DFT results

crystal & symmetry & case & theory & mean distance to the nearest neighbour [Å] & distance between the film's outermost nuclei [Å] & shortest distance between two atoms [Å] \\
\hline
Si$_2$CGe & Pmn2$_1$, #31 & (100) surface, 6.7 Å film & DFT-PBE & 1.986 & 6.473 & 1.791 \\
zirconium aluminum carbide ZrAlC$_2$ & P4/mmm, #123 & (110) surface, 9.1 Å film & DFT-PBEsol & 2.171 & 6.918 & 2.082 \\
rock-salt PbTe & Fm-3m, #225 & (110) surface, 6.9 Å film & DFT-PBEsol & 3.134 & 4.438 & 3.091 \\
griceite (LiF) & - & (110) surface, 21.3 Å film & DFT-PBEsol & 1.968 & 19.76 & 1.874 \\
L11 PtCu & - & (10-10) surface, 5.4 Å film & DFT-PBEsol & 2.558 & 4.529 & 2.507 \\
TiGeO4 & Cmmm & (010) surface, 6.4 Å film & DFT-PBEsol & 1.841 & 5.967 & 1.791 \\
Ti-Nb-Ru-Al compound TiNbRu$_4$Al$_2$ & R-3m, #166 & (10-10) surface, 3.8 Å film & DFT-PBE & 2.467 & 2.617 & 2.242 \\
W$_2$CO & P3m1, #156 & (11-20) surface, 8.8 Å film & DFT-PBEsol & 2.006 & 7.574 & 1.961 \\